DFT results

[r2SCAN+rVV10] hexagonal wurtzite Al0.75Y0.25N(0001) slab between the N-terminated (111) surfaces of two NbN electrodes shorted together, 8 cation planes thick, ordered alloy with zigzag chains of the rarer cation, rock-salt NbN strained to fit the film, abrupt single-domain model, planes counted from the interface that the polarization points away from (remark: not checked against measurements; the electrode is strained by up to 7.4%; an electrode reconstructed): DOS at the Fermi level in cation layer 7 = 0.00036 per eV per cation, DOS at the Fermi level in cation layer 8 = 0.0042 per eV per cation
[r2SCAN+rVV10] short-circuited MoN/wz-Ga0.67Sc0.33N/MoN heterostructure (N-terminated electrodes, all layers (0001)-oriented), 8 cation planes thick, ordered alloy with zigzag chains of the rarer cation, NiAs-type MoN strained to fit the film, abrupt single-domain model, planes counted from the interface that the polarization points away from (remark: not checked against measurements; an electrode reconstructed): DOS at the Fermi level in cation layer 7 = 0.0065 per eV per cation, DOS at the Fermi level in cation layer 8 = 0.0079 per eV per cation